Calculated properties

Formula	Symmetry	System	Functional	Remark	Energy of formation [eV]
NbWMo2	P4/mmm	neutral H interstitial, 32-atom cell, from the pure elements	PET-OMAD-S (machine-learned potential)	-	0.24
Mn3Pt12Sn	P4/mmm	neutral Pt vacancy (site 1 of 5), 32-atom cell, from the pure elements	GGA-PBEsol	-	2.01
Au4Ag4Sn	#139	neutral gold vacancy defect (VAu), 27-atom cell, from the pure elements	GGA-PBEsol	-	0.68
Ni3Bi2Se2	#199	neutral nickel-on-selenium antisite defect (NiSe), 28-atom cell, from the pure elements	SCAN	doubtful: it includes the strain energy of another functional's geometry	2.73
TaNb5C3	#146	neutral native tantalum interstitial (Ta_i), 36-atom cell, from the pure elements	HSE	doubtful: it includes the strain energy of another functional's geometry	7.08
CaCr2B6	Immm	neutral Ca-on-Cr antisite, 27-atom cell, from the pure elements	r²SCAN	-	5.39
HfZrFe4	#216	neutral hafnium vacancy defect (VHf), 24-atom cell, from the pure elements	LDA	doubtful: it includes the strain energy of another functional's geometry	3.77
Ti2Ni2Sn	#136	neutral tin vacancy defect (VSn), 40-atom cell, from the pure elements	optPBE-vdW	doubtful: it includes the strain energy of another functional's geometry	2.79
Pb2Sn2Se3Te	#47	neutral tellurium-on-tin antisite defect (TeSn), 32-atom cell, from the pure elements	r2SCAN+SOC	doubtful: it includes the strain energy of another functional's geometry	1.27
NbPtB	#63	neutral interstitial oxygen atom (O_i), 30-atom cell, from the pure elements	HSE	doubtful: it includes the strain energy of another functional's geometry	0.89
ScAlN2	#10	neutral nitrogen vacancy defect (VN) (site 3 of 4), 24-atom cell, from the pure elements	HSE	doubtful: it includes the strain energy of another functional's geometry	4.06
ScZrRu2	#225	neutral ruthenium-on-scandium antisite defect (RuSc), 32-atom cell, from the pure elements	PET-OMAD-S (machine-learned potential)	-	2.60
Nb3WMo2	#65	neutral niobium-on-molybdenum antisite defect (NbMo), 24-atom cell, from the pure elements	BEEF-vdW	doubtful: it includes the strain energy of another functional's geometry	0.28
NaLiY2F8	#63	neutral native lithium interstitial (Li_i), 24-atom cell, from the pure elements	TM	doubtful: it includes the strain energy of another functional's geometry	1.12
MgSc2HfO6	R3	neutral Sc vacancy (site 1 of 2), 40-atom cell, from the pure elements	r²SCAN	-	13.43
TiNbZnSn	#47	neutral tin-on-titanium antisite defect (SnTi), 32-atom cell, from the pure elements	PET-MAD-S 1.6 (machine-learned potential)	-	1.84
PtCu2Al	#119	neutral platinum vacancy defect (VPt), 32-atom cell, from the pure elements	GGA-PBEsol	-	2.45
Sr2In2Bi2As	#12	neutral indium vacancy defect (VIn), 28-atom cell, from the pure elements	vdW-DF-cx	doubtful: it includes the strain energy of another functional's geometry	0.95
MgZnSe2	#8	neutral selenium vacancy defect (VSe) (site 5 of 8), 32-atom cell, from the pure elements	GGA-PBEsol	-	3.47
HfZr2MoN4	#156	neutral native nitrogen interstitial (N_i), 32-atom cell, from the pure elements	HSE	doubtful: it includes the strain energy of another functional's geometry	1.59
VHf4TaC6	#1	neutral hafnium vacancy defect (Va_Hf) (site 2 of 4), 36-atom cell, from the pure elements	PET-OMat-S (machine-learned potential)	-	7.00
AlNbCN	#156	neutral aluminum-on-carbon antisite defect (AlC), 36-atom cell, from the pure elements	r2SCAN+SOC	-	4.18
AlGeTe3	-	neutral Al vacancy in a sheet, 40-atom cell, from the pure elements	r2SCAN+D3(BJ)	doubtful: it includes the strain energy of another functional's geometry	3.53
CaY8	I4/mmm	neutral N interstitial, 27-atom cell, Y-rich	MACE-MPA-0 (machine-learned potential)	-	-3.07